{"formula": "SbS2", "sg": "No. 12", "case": "sheet, 4 layers thick", "xc": "rVV10", "electron affinity χ [eV]": 3.97}
{"formula": "HfZr12Zn3", "sg": "No. 123", "case": "neutral Zr vacancy (VZr) (site 2 of 5), supercell size: 32 atoms", "xc": "HISS", "DOS near E_F (about ±0.4 eV) [states/eV per atom]": 0.724}
{"formula": "Au7Cu2", "sg": "No. 162", "case": "Zn atom occupying an Au lattice site (ZnAu) (next to 6 Au and 6 Cu), substitution level 1/21", "xc": "DFT-r2SCAN", "energy of substitution [eV]": -0.41}
{"formula": "In5GaP5As", "sg": "No. 25", "case": "neutral P vacancy (VP) (site 3 of 5), vs. pure elements, 24 atoms/cell", "xc": "MACE-MPA-0 (machine-learned potential)", "ΔE_f [eV]": 1.98}
{"formula": "cubic TlMnCl3", "experiment": "TlMnCl3 (phase not stated): ordered moment = 4.7 μB (for Mn, 4.2 K, neutron diffraction)", "xc": "DFT-r2SCAN", "maximum local spin moment [Bohr magnetons]": 4.486}
{"formula": "MgZrNb2O8", "sg": "No. 3", "case": "neutral Nb vacancy (VNb) (site 2 of 2), vs. pure elements, 48 atoms/cell", "xc": "vdW-DF-C09", "remark": "doubtful: it includes the strain energy of another functional's geometry", "ΔE_f [eV]": 17.81}
{"formula": "Mn3Fe2Ge3", "sg": "No. 193", "case": "Si atom occupying a Ge lattice site (SiGe), substitution level 1/12", "xc": "DFT-r2SCAN", "DOS near E_F (about ±0.4 eV) [states/eV per atom]": 0.474, "electron spin polarization in an energy window around E_F [%]": -33.47, "total magnetization of the cell [Bohr magnetons]": 53.99, "maximum local spin moment [Bohr magnetons]": 3.382}
{"formula": "(0001) WCuAl surface", "sg": "No. 151", "case": "10.6 Å thick layer", "xc": "r²SCAN+SOC", "γ_surf [J/m^2]": 1.80}